Simulation summary

| crystal | symmetry | method | formation energy per atom [eV/atom] | experimental value |
|---|---|---|---|---|
| Ga1 P1 S1 Zn1 | R3m, no. 160 | HSE06+D3 | -0.71 | - |
| molybdenum oxytrifluoride | Cmcm, no. 63 | r2SCAN | -2.59 | - |
| Nd3Te4 | I4/mmm | r2SCAN | -1.70 | - |
| ScInS3 | Cmc21 | r2SCAN+rVV10 | -1.41 | - |
| TbNi3CuB (terbium nickel copper boride) | P6/mmm, no. 191 | r2SCAN | -0.48 | - |
| SmMn6Ge6 (samarium manganese germanide) | P6/mmm, no. 191 | r2SCAN | -0.27 | - |
| Sc4Ir7Ge6 (scandium iridium germanide) | Im-3m, no. 229 | r2SCAN | -0.93 | - |
| barium yttrium oxide | Pnma, no. 62 | r2SCAN+rVV10 | -3.66 | - |
| SrZn2BeO4 (strontium zinc beryllium oxide) | I-42m, no. 121 | r2SCAN | -2.22 | - |
| TlLaTiO4 | P4/nmm | r2SCAN+rVV10 | -3.02 | - |
| Ni-Pt compound NiPt5 | Cmmm, no. 65 | r2SCAN | -0.07 | - |
| cuprostibite (dicopper antimonide) | - | PBEsol | 0.01 | formation enthalpy -11.7 kJ/mol, or -0.0404 eV/atom (298 K) |
| Ba-Pd-In compound BaPd2In3 | Cmcm, no. 63 | r2SCAN | -0.64 | - |
| BiScO4 | Cmmm | r2SCAN | -2.14 | - |
| chromium dioxide | Pnma, no. 62 | r2SCAN | -2.11 | CrO2 (P42/mnm): formation enthalpy -598 kJ/mol (298 K) |
| Li2BaTe2 (lithium barium telluride) | P-3m1, no. 164 | r2SCAN+rVV10 | -1.53 | - |